- initially bare GaAs(110), after adsorbing 17.7 F per nm², removal of one surface atom as GaF3(g), 1.35 nm² cell: HSE06//r2SCAN+rVV10 (remark: not checked against measurements; a rebuilt layer, which a real surface needn't reach; an upper bound) removal energy (at the easiest site found, with any ligands taken from the surface) 2.51 eV
- initially bare W(110), after adsorbing 3.5 I per nm², removal of one surface atom as W(g), 0.85 nm² cell: RPBE//r2SCAN+rVV10 (remark: not checked against measurements; an upper bound) removal energy (at the easiest site found, with any ligands taken from the surface) 8.91 eV
- Si(100)-(2×1), with one Br on each dimer atom, after replacing 3.4 Br per nm² by F, removal of one surface atom as SiF4(g), 1.18 nm² cell: rev-vdW-DF2//r2SCAN+rVV10 (remark: not checked against measurements; an upper bound) removal energy (at the easiest site found, with any ligands taken from the surface) 4.18 eV
- HF/α-Al2O3(1-102) adsorption system (6.6 molecules nm⁻², initially clean surface), removal of one surface atom as H2O(g), surface area of 1.22 nm² per cell: r2SCAN+rVV10 (remark: not checked against measurements; an upper bound) removal energy (at the easiest site found, with any ligands taken from the surface) 2.93 eV
- initially bare Al(100), after adsorbing 0.8 Br per nm², removal of one surface atom as Al(g), 1.27 nm² cell: RPBE//r2SCAN+rVV10 (remark: not checked against measurements; an upper bound) removal energy (at the easiest site found, with any ligands taken from the surface) 3.30 eV
- 14.9 O/nm² adsorbed on the initially bare 4H-SiC (11-20) surface, removal of one surface atom as CO2(g), surface area of 1.07 nm² per cell: HSE06//r2SCAN+rVV10 (remark: not checked against measurements; a lower structure may exist; a rebuilt layer, which a real surface needn't reach; an upper bound) removal energy (at the easiest site found, with any ligands taken from the surface) 3.75 eV
- H-terminated Ge(111) (one H per top Ge atom) with 1.6 H per nm² additionally adsorbed, removal of one surface atom as GeH(g), surface area of 1.25 nm² per cell: HSE06//r2SCAN+rVV10 (remark: not checked against measurements; a rebuilt layer, which a real surface needn't reach; an upper bound) removal energy (at the easiest site found, with any ligands taken from the surface) 5.67 eV
- initially unpassivated InP(110) with bromine adsorbed to an areal density of 2.7 atoms/nm², removal of one surface atom as InBr(g), surface area of 1.47 nm² per cell: r2SCAN+rVV10 (remark: not checked against measurements; a rebuilt layer, which a real surface needn't reach; an upper bound) removal energy (at the easiest site found, with any ligands taken from the surface) 2.67 eV